wurtzite zinc telluride in P6$_{3}$mc, no. 186, (0001) biaxial strain, ε = +0.8% by PET-OMat-S (machine-learned potential) → energy relative to the unstrained cell 1.081 meV/atom, mean in-plane stress, positive in tension 0.724 GPa
4H-silicon carbide, +1% [0001] uniaxial strain, lateral dimensions fixed by Vashishta (force field) → energy relative to the unstrained cell 1.424 meV/atom, uniaxial stress, positive in tension 4.310 GPa
In$_{2}$SbAs in P3m1, no. 156 by PET-OMat-S (machine-learned potential) (remark: without LO-TO splitting) → top optical phonon 188 cm-1
cubic tungsten(VI) oxide, (110) biaxial strain, ε = +0.75% by PBE (remark: doubtful) → hole mass (harmonic mean over directions) 1.898 m_e
SnPtSe$_{4}$, nanosheet, +1.2% in-plane uniaxial strain perpendicular to the shortest lattice vector by PBE → transverse strain in the plane -0.237 %
Ga$_{3}$AlN$_{4}$ in Pm, no. 6, 33% unlike-species pairs, Pm ordering by GFN1-xTB (tight binding) → energy relative to the Pm order with 38% unlike pairs 1.284 meV/atom
zinc-blende indium phosphide, +2.4% biaxial strain in (001), no Poisson relaxation by Vashishta (force field) → energy relative to the unstrained cell 13.44 meV/atom, mean in-plane stress, positive in tension 3.289 GPa
Ga$_{2}$BP$_{3}$ in Imm2, no. 44, under 10 GPa pressure by GLLB-SC → theoretical band gap 1.2 eV
Pd$_{2}$In$_{3}$ in P-3m1, no. 164, constrained to the Ni$_{2}$In$_{3}$ lattice by PBEsol → density of states within about 0.2 eV of the Fermi level 0.264 states/eV per atom
GeSi$_{2}$N$_{4}$ in Cc, no. 9 by PBEsol → lattice constant a 6.560 Å, lattice constant b 9.364 Å, lattice constant c 5.705 Å, density 4.276 g/cm³, mean distance to the nearest neighbour 1.759 Å, β of the conventional cell 125.0 °
MnNi$_{2}$O$_{3}$ in P-3m1, no. 164 by PBE → energy of formation -0.8 eV/atom
Li$_{2}$TaNbO$_{6}$ in R-3, no. 148, under 6 GPa pressure by mBJ → theoretical smallest direct gap 4.125 eV
NaLiH$_{2}$ in P4/mmm, no. 123, (001) biaxial strain, ε = +1% by PBE → hole mass (harmonic mean over directions) 0.706 m_e, energy relative to the unstrained cell 0.444 meV/atom, mean in-plane stress, positive in tension 0.606 GPa
RuNbO$_{4}$ in Cmmm, no. 65, sheared by +2.25% between the [100] and [001] axes by PBE → net moment 0.2 μB/atom
Ca$_{2}$SnSb in Amm2, no. 38 by LAK → volume 31 Å³/atom
CdZn$_{2}$In$_{2}$O$_{6}$ in R3m, no. 160 by MACE-MPA-0+D3(BJ) (machine-learned potential) → energy of formation -1.5 eV/atom
Pb2HfTiO6 in R3m by PBEsol (remark: doubtful) → lattice constant c 14.12 Å, mean distance from the Hf site to its 6 nearest neighbours 2.086 Å
SnSi$_{3}$ in P-4m2, no. 115 by GFN1-xTB (tight binding) (remark: without LO-TO splitting) → top optical phonon 455 cm-1
CaBiS2F in P4/nmm by PBE+D3(BJ) → lowest optical phonon at the zone centre (negative if imaginary) 30.48 cm⁻¹
AlB$_{7}$N$_{8}$ in Cmm2, no. 35, -3% [001] uniaxial strain, lateral dimensions fixed by HSE06@PBE → theoretical smallest direct gap 5.507 eV
SnSi2Ge3 in Imm2, -0.5% uniaxial strain along [001] by r2SCAN (remark: without LO-TO splitting) → top optical phonon 406 cm-1
monoclinic Mo3ReS5Se3 in Pm, No. 6, +2% uniaxial strain along [010], other dimensions held by PBE+D3(BJ) → energy relative to the unstrained cell 2.902 meV/atom, uniaxial stress, positive in tension 2.583 GPa
ScInN2 in P4/mmm by RPBE → lowest optical phonon at the zone centre (negative if imaginary) 140.1 cm⁻¹
WTiO$_{4}$ in Cmmm, no. 65 by PET-OMat-S (machine-learned potential) (remark: doubtful: it relaxed to a cell whose proportions differ from the given one's by over 8%) → lowest optical phonon at the zone centre (negative if imaginary) -248.8 cm⁻¹